HfB2 [P6/mmm], F migration by the interstitial mechanism
functional: RPBE on rescaled r2SCAN geometries
remark: not checked against measurements
activation barrier for 3D migration neglecting zero-point vibrational energy: 1.87 eV
migration energy Em for three-dimensional diffusion including r2SCAN ZPE: 1.83 eV

the reaction Rh(C2H4)2* → Rh(C2H4)* + C2H4* on Al/Rh-terminated RhAl(110) precovered with 5.9 AlCl per nm², 1.01 nm² cell
functional: harmonic transition-state theory on r2SCAN+rVV10//rev-vdW-DF2
remark: the same calculation in rev-vdW-DF2 missed its lab check on clean surfaces' barriers; the barrier may be too high, as the path starts above the reactants' lowest state; the layer rearranges into a higher form than its reference, and a lower one may exist; the barrier may be too low, as DFT didn't follow the whole path
log10 of the forward rate constant in s⁻¹ at 200 °C: -16.4
log10 of the forward rate constant in s⁻¹ at 300 °C: -11.2
log10 of the forward rate constant in s⁻¹ at 400 °C: -7.5